Calculated properties

Formula, Space group, System, Theory, Result
Rb2K2MgP2, R-3m, element: K, "r²SCAN+rVV10, harmonic", "minimum optical phonon frequency at q = 0 (r2SCAN, imaginary given as negative) 41 cm⁻¹; frequency of the top phonon branch at Γ at the r2SCAN level, ignoring LO-TO splitting 479 cm⁻¹; lowest cell-doubling phonon frequency (r2SCAN, negative if imaginary) 22 cm⁻¹; max. imag. phonon freq. (r2SCAN, listed as negative, 0 if none) 0 cm⁻¹; maximum phonon wavenumber at the r2SCAN level 495 cm⁻¹; mode-averaged phonon frequency ω_avg from the r2SCAN meta-GGA 128 cm⁻¹"
delafossite copper tantalum nitride, "R-3m, #166", -, "r²SCAN, harmonic", "minimum optical phonon frequency at q = 0 (r2SCAN, imaginary given as negative) 68 cm⁻¹; frequency of the top phonon branch at Γ at the r2SCAN level, ignoring LO-TO splitting 795 cm⁻¹; lowest cell-doubling phonon frequency (r2SCAN, negative if imaginary) -77 cm⁻¹; max. imag. phonon freq. (r2SCAN, listed as negative, 0 if none) -77 cm⁻¹; maximum phonon wavenumber at the r2SCAN level 802 cm⁻¹"